{"formula": "orthorhombic LaMg₂Bi₂", "sg": "Cmcm, No. 63", "xc": "r²SCAN+rVV10", "unscreened plasma energy of free electrons [eV]": 4.19, "least unscreened plasma energy over polarisations [eV]": 1.24, "lowest plasmon [eV]": 12.30, "sunlight absorbed by an opaque piece [%]": 43, "daylight through a 10 nm film [%]": 19, "width of hyperbolic range [eV]": 0.62}